First-principles data

With r2SCAN molecular dynamics, we obtain for the O primary knock-on atom (PKA) in InGaZnO<sub>4</sub> (layered, Ga/Zn-ordered structure, axes b < a < c, bonded to 2 Ga and 2 Zn, 182-atom cell at 0 K, kicked about 3° off [010], 33° from pointing at a bonded neighbour, on a line that passes 0.2 Å from the O atom 3.3 Å ahead, one trajectory after a recoil of 17.2 eV) (remark: may be off, as a trajectory didn't conserve energy well) a minimum In–In distance reached in the cell of 3.14 angstrom, a closest approach between any indium atom and any oxygen atom in the cell of 1.99 angstrom, a closest approach between any indium atom and any zinc atom in the cell of 3.03 angstrom, a minimum O–O distance reached in the cell of 1.33 angstrom, a closest approach between any oxygen atom and any zinc atom in the cell of 1.39 angstrom and a minimum Zn–Zn distance reached in the cell of 2.51 angstrom.
Calculations on the Fe<sub>Zr</sub> defect in monoclinic ZrO<sub>2</sub> (total magnetization (μB): 6 for q = +2, 5 for q = +1) with HISS (remark: the host also self-traps holes; such values missed their lab check) yield a vertical excitation energy from the VBM to the defect level, initial charge state +2 of 2.27 eV.
With rev-vdW-DF2, we obtain for HCN on Al/Ru-terminated RuAl(110) (remark: this method missed its lab check on binding energies) a ΔG<sub>ads</sub> (harmonic approximation, 200 °C, 10 Pa) of -1.03 eV, a ΔG<sub>ads</sub> (harmonic approximation, 300 °C, 10 Pa) of -0.77 eV and a ΔG<sub>ads</sub> (harmonic approximation, 400 °C, 10 Pa) of -0.51 eV.
Calculations on the gas-phase oxidative addition RhCl(CO)2 + HF → RhHClF(CO)2 with ωB97X-D3(BJ) yield a molar reaction entropy Δ<sub>r</sub>S at T = 298 K and p = 1 bar of -137.5 J/(mol K) and a vibrational zero-point term in Δ<sub>r</sub>H of 3.9 kJ mol⁻¹.
Calculations on the reaction (CH3)3CNH2* → (CH3)3CNH* + H* on Mo(110) precovered with 1.8 CH2CHCHCH2 per nm² (1.12 nm² cell) with harmonic transition-state theory on RPBE//rev-vdW-DF2 (remark: the layer has a lower arrangement that the search missed; may be too fast, as any rise to the separated fragments isn't counted) yield a log10 k<sub>fwd</sub> (s⁻¹) at 200 °C of 5.9, a log10 k<sub>fwd</sub> (s⁻¹) at 300 °C of 7.1 and a log10 k<sub>fwd</sub> (s⁻¹) at 400 °C of 8.0.
Calculations on a single F adatom on Zr(0001) with PBEsol (remark: not checked against measurements) yield an E<sub>ad</sub>, free-atom reference (negative for exothermic adsorption) of -6.777 eV.
With r2SCAN+rVV10, we obtain for the reaction H2(g) + Cl* → H* + HCl(g) (exchange with a surface group; the molecule's H atom bonds to the surface group's Cl atom, and the rest of the molecule stays on the surface) at a surface In atom on otherwise adsorbate-free InN(10-10) surface (N-H at a neighbouring site, 1.61 nm² periodic surface cell) (remark: the saddle may be that of another motion) a zero-point vibrational energy (ZPVE) correction to the barrier height, measured from the adsorbed state of -0.01 eV and a ΔZPE of the transition state relative to the separated reactants of 0.08 eV.
With HSE06, we obtain for the Fe<sub>Mg</sub> defect in MgO (total magnetization (μB): 4 for q = +2, 5 for q = +1) (remark: such barriers missed their lab check, and real ones can be far lower) an E<sub>b</sub>,p (classical, CC diagram, q = +1 before capture) of 0.22 eV.
With PBEsol (partly with r2SCAN force constants) + T-matrix and Boltzmann transport, we obtain for interstitial Cr in BN (F-43m) (neutral, 1e20 defects/cm³) (remark: the same calculation in r2SCAN missed its lab check; from a small supercell, whose images affect the defect strongly; rough, as a distortion around the defect is nearly unstable) an average phonon-defect scattering rate at 3 THz of 450 ns⁻¹, an average phonon-defect scattering rate at 4 THz of 190 ns⁻¹, an average phonon-defect scattering rate at 6 THz of 77 ns⁻¹, an average phonon-defect scattering rate at 8 THz of 300 ns⁻¹, an average phonon-defect scattering rate at 12 THz of 250 ns⁻¹ and an average phonon-defect scattering rate at 16 THz of 230 ns⁻¹.
With PBEsol on HSE06 geometries, we obtain for the Ti<sub>Hf</sub>–C<sub>O</sub> center in m-HfO<sub>2</sub> (charge -1, spin 1/2, on the O site with 4 Hf at a mean 2.20 Å, about C1 symmetry, nucleus: C with 1 Ti at 1.98 Å and 3 Hf at 2.25 to 2.34 Å, part of the defect and with the most spin) (remark: this charge is never the stable one) an isotropic ¹³C hyperfine coupling constant of 33.5 MHz, a ¹³C anisotropic hyperfine parameter b (A∥ = a + 2b) of 51.4 MHz and an integrated spin magnetization in the atom's Voronoi volume of 0.638 electrons.
With LAK on r2SCAN geometries, we obtain for an In atom (bonded to 6 O; 3.55 Å from the defect) at an O vacancy holding one H (charge +1; as H on metal; the missing O was bonded to 3 In; nearest metals In at 2.0 Å, In at 2.0 Å, In at 2.2 Å, Zn at 3.3 Å and In at 3.6 Å) in amorphous oxide of In and Zn in the atomic ratio 5:1 (remark: such values missed their lab check, which had only other elements; a learned potential made the glass) a ¹¹⁵In NQCC (C_Q) of -280 MHz.
With r2SCAN+rVV10, we obtain for a free-standing (001) film of 6 cation layers cut from polar orthorhombic (Pca21) ZrO2 (polar axis c, 1×2 cell, with 2 × (OH⁻ added on the positive face and H⁺ added on the negative face), doped with 1 Ba for Zr and 1 O vacancy per 53 Å² cell, dopants in the middle layers) (remark: not checked against measurements; sensitive to the arrangement of H; its sign can depend on which middle layer the dopants took) a dopant-induced shift in the vacuum-level step ΔE<sub>vac</sub> (P+ surface minus P− surface) of -0.32 eV.
Calculations on the Re<sub>Al</sub> defect in α-Al<sub>2</sub>O<sub>3</sub> (R-3c, no. 167) (spin-1 center in the +2 charge state, symmetry close to C1) with DD-PBE0 on HSE06 geometries yield a total aluminum spin population of 0.04 electrons, a total oxygen spin population of 0.47 electrons and a total rhenium spin population of 1.48 electrons.
With r2SCAN+rVV10, we obtain for a top Hf atom (originally bonded to 6 F) carrying 3 acnac (the surface has 3 F fewer; acnac = 4-iminopent-2-en-2-olate) on HfF<sub>4</sub>(100) surface (A = 1.52 nm² per surface cell) (remark: a state may be metastable) an atoms-in-molecules (AIM) Bader charge of Hf of 2.79 e, a total Bader charge on the ligands of -1.67 e, a displacement of the Hf atom toward the vacuum of 0.69 angstrom, a shortest surface bond of the Hf atom of 2.08 angstrom and a number of bonds still linking the Hf atom to the surface of 3.
Calculations on migration of the Br interstitial in TaN (P-6m2, no. 187) (stable configuration: substitutional Br on the N sublattice plus the ejected N atom) with PBEsol on rescaled r2SCAN geometries (remark: not checked against measurements; the small cell strains the interstitial, raising its energy; the small cell strains the saddle, raising its energy; a lower path may have been missed; reaching this path from the most stable site may cost more) yield a migration barrier for 3D diffusion without ZPE correction of 5.63 eV and a 3D diffusion barrier with r2SCAN zero-point correction of 5.62 eV.
Calculations on a polar Pca2_1 Hf<sub>0.5</sub>Zr<sub>0.5</sub>O<sub>2</sub>(001) slab between the (110) faces of two tungsten electrodes shorted together (8 cation planes thick, ordered alloy, bcc W strained to fit the film, abrupt single-domain model, polarization counted from cubic fluorite, with Hf in place of all the outermost cations at its top interface, polarized away from the top interface, planes counted from the interface that the polarization points away from) with r2SCAN+rVV10 (remark: not checked against measurements) yield an out-of-plane polar shift between the cation and anion sublattices at cation layer 2 of 0.29 angstrom, an out-of-plane polar shift between the cation and anion sublattices at cation layer 3 of 0.31 angstrom, an out-of-plane polar shift between the cation and anion sublattices at cation layer 4 of 0.31 angstrom, an out-of-plane polar shift between the cation and anion sublattices at cation layer 5 of 0.31 angstrom, an out-of-plane polar shift between the cation and anion sublattices at cation layer 6 of 0.32 angstrom and an out-of-plane polar shift between the cation and anion sublattices at cation layer 7 of 0.32 angstrom.
With r2SCAN + T-matrix and Boltzmann transport, we obtain for the Cl<sub>C</sub> defect in 4H-SiC (polytype 4H, site C_h, q = -1, carrier scattering excluded, direction-averaged) (remark: this method missed its lab check on dopants that give free carriers; the defect's scattering is probably a little low) a phonon thermal conductivity at 300 K and a defect density of 1 × 10¹⁷ cm⁻³ of 428 W m⁻¹ K⁻¹, a lattice thermal conductivity κ<sub>L</sub> (300 K, 1e18 defects/cm³) of 418 W m⁻¹ K⁻¹, a phonon contribution to the thermal conductivity at 300 K with 1 × 10¹⁹ defects per cm³ of 356 W m⁻¹ K⁻¹, a κ<sub>latt</sub>(300 K) at a defect concentration of 1×10²⁰ cm⁻³ of 215 W m⁻¹ K⁻¹ and a phononic thermal conductivity at 300 K with 1 × 10²¹ defects per cubic centimetre of 103 W m⁻¹ K⁻¹.
Calculations on atomic chlorine adsorbed on the Al-terminated (110) surface of Al<sub>3</sub>Ta with 8.6 preadsorbed carbon atoms per nm² (lateral cell area: 1.4 nm²) with rev-vdW-DF2 (remark: this method missed its lab check on clean surfaces; the surface itself rearranges; the layer rearranges into a lower form than its reference; the layer has a lower arrangement that the search missed; may include a further rebuilding of the surface) yield an adsorption energy, with more negative values meaning stronger binding of -4.81 eV.
Calculations on the reaction CH3OH* → CH3* + OH* on Ru(0001) precovered with 0.6 cymene per nm² (1.59 nm² cell, cymene: p-cymene) with harmonic transition-state theory on optB88-vdW//rev-vdW-DF2 (remark: the same calculation in rev-vdW-DF2 missed its lab check on clean surfaces' barriers) yield a log10 k<sub>fwd</sub> (s⁻¹) at 200 °C of -3.7, a log10 k<sub>fwd</sub> (s⁻¹) at 300 °C of -0.6, a log10 k<sub>fwd</sub> (s⁻¹) at 400 °C of 1.6, a log10 of the reverse reaction rate per site in s⁻¹ at unit coverages and 300 °C of -7.9 and a log10 of the reactive uptake coefficient at 300 °C, excluding site blocking by the layer of -10.9.
With optB88-vdW//rev-vdW-DF2, we obtain for the reaction Si2Cl6* → 2 SiCl3* on Si-terminated IrSi(011) (axes b < a < c) precovered with 19.1 Ir per nm² (1.57 nm² cell) (remark: the same calculation in rev-vdW-DF2 missed its lab check on clean surfaces' barriers; DFT didn't follow the whole path; the saddle is mainly another motion than the bond's breaking; it binds differently on the clean surface; the clean surface's value is doubtful) a difference in gas-referenced transition-state energy between the covered and clean surfaces (covered − clean) of -0.38 eV.
With r2SCAN, we obtain for the recoil ejection of F from the surface of Si(110), with one H on each top Si atom, then modified (H replaced by F: 4.8 per nm²) (kick along the outward normal to the F atom, which has 1 F-Si bond to the surface and lies 0.01 Å below the highest atom, 1.25 nm² cell at 0 K) a F–Si bond length to the surface before the recoil of 1.62 angstrom and a Bader charge on the kicked F atom before the kick of -0.86 e.
With HSE06-D3(BJ)//r2SCAN+rVV10, we obtain for the etch step *Ga + *OH + HCl(g) + H2O(g) → *Ga-Cl + H2O(g) + H2O(g) (HCl turning OH into H2O, with H2O as the proton's relay) on GaAs(110), with one OH on each top Ga and one H on each top As (1.35 nm² cell) (remark: not checked against measurements; a better way to the gas may need less; the surface is metastable, as it has a lower form) a total desorption energy of both gaseous products of 1.34 eV.
With RPBE + a Boltzmann size-effect model, we obtain for Nb3B4 (Immm) (averaged over orientations, single crystal with fully diffuse surfaces) (remark: not checked against measurements; its bulk resistivity comes from a calculation that missed its lab check) a resistivity at 295 K for a film thickness of 5 nm of 20.4 uOhm cm, a resistivity at 295 K for a film thickness of 10 nm of 15.5 uOhm cm, a resistivity at 295 K for a film thickness of 20 nm of 12.8 uOhm cm and a resistivity at 295 K for a film thickness of 50 nm of 11.2 uOhm cm.
Calculations on an isolated Fe adatom at the A step of stepped Ag(111) (square microfacet) with r2SCAN+rVV10 (remark: this method missed its lab check on metal adatoms) yield an atomic adsorption energy at the ascending step edge, relative to the free atom (negative if bound) of -3.088 eV.
Calculations on the reaction of [Mo(OH)<sub>4</sub>(H<sub>2</sub>O)<sub>2</sub>] with H<sub>4</sub>SiO<sub>4</sub> in water to give [Mo(H<sub>3</sub>SiO<sub>4</sub>)(OH)<sub>3</sub>(H<sub>2</sub>O)] and 2 H<sub>2</sub>O (ligand, in any protonation state: silicate) with ωB97M-V/C-PCM//B3LYP-D4 with no outer waters (remark: not checked against measurements, and ωB97M-V/SMD's mean absolute error on binding constants is 9.3 log units) yield a logarithm of the equilibrium constant (log_10 K) at 25 °C of 3.8.
With r2SCAN+rVV10, we obtain for Fe/InAs(110) (single adatom, bare surface) (remark: this method missed its lab check on metal adatoms; functionals disagree on its spin; one such structure, met by chance) a free-atom-referenced adsorption energy once the atom has entered or restructured the surface of -3.378 eV.
With r2SCAN, we obtain for an O atom (bonded to 1 Ga and 3 Zn at 1.92 to 2.13 Å) in amorphous Ga-Zn oxide (Ga:Zn = 1:2) (defect-free, quenched sample 5) (remark: such values missed their lab check; a learned potential made the glass) a ¹⁷O quadrupole coupling constant (C_Q) of 3.02 MHz and an EFG tensor asymmetry of 0.58.
Calculations on a C atom (in C6H18N3Ti; bonded to 3 H and N; one of 6 alike) of the adsorbed product of the step Ti(NMe2)4 → Ti(NMe2)3* + NMe2* on Co(0001) (clean surface) (at a coverage of 1.19/nm²) with r2SCAN+rVV10 (remark: the product may have lower forms) yield a minimum C–H bond length of 1.09 angstrom, a longest C–H bond length of 1.10 angstrom, a bond distance R(C–N) of 1.45 angstrom and a height relative to the topmost heavy atom of the surface before adsorption of 4.8 angstrom.
Calculations on the P<sub>Si</sub>–P<sub>Si</sub> center in beta-Si<sub>3</sub>N<sub>4</sub> (total magnetization (μB): 0 for q = +2, 1 for q = +1) with HISS (remark: one charge is never the lowest (negative U); the pair isn't bound at some charges; such barriers missed their lab check, and real ones can be far lower) yield an E<sub>b</sub>,p (classical, CC diagram, q = +1 before capture) of 0.50 eV and an E<sub>b</sub> (Marcus), hole capture, q = +1 of 0.70 eV.
Calculations on an ordered monolayer of the alcohol C12H26O (R-OH → RO* + H*, R = dodecyl, H* on a surface anion) on bare rutile SnO<sub>2</sub>(110) (2-molecule cell, 4.66 molecules/nm²) with rev-vdW-DF2 (remark: sensitive to the slab's thickness; protons moved, so the layer isn't quite the equation's product) yield a number of gauche defects in the tails of 0 per cell, an average number of bonds to the surface of 1 per molecule and a mean bond length between adsorbate O and surface Sn of 2.24 angstrom.
With PBEsol on rescaled r2SCAN geometries, we obtain for a substrate-free layer, 2.95 nm thick, parallel to the (110) plane of WSi<sub>2</sub> (I4/mmm, no. 139) (13-layer slab) (remark: not checked against measurements) an energy per atom relative to the bulk crystal at 0 K of 0.145 eV atom⁻¹ and an effective surface energy γ<sub>eff</sub> at 0 K (excess energy per nominal area) of 2.56 J m-2.
Calculations on a C atom (bonded to H, 2 C and Mg; C-C 1.37 to 1.45 Å, C-Mg 2.52 Å; one of 2 alike) of intact adsorbed MgCp2 on bare Ge(100), with buckled dimers (p(2×2)) (coverage 0.78 per nm²) with r2SCAN ΔSCF on r2SCAN+rVV10 geometries (remark: not checked against measurements; partly dissociated, with a bond stretched by over 18%; less sure, as electrons probably drifted into a level that the hole pulls down) yield a C 1s binding energy shift relative to C bonded to H, 2 C and Mg in gas-phase MgCp2 of -0.77 eV and a core-hole screening (final-state) term of the C 1s shift relative to C bonded to H, 2 C and Mg in gaseous bis(cyclopentadienyl)magnesium of -1.87 eV.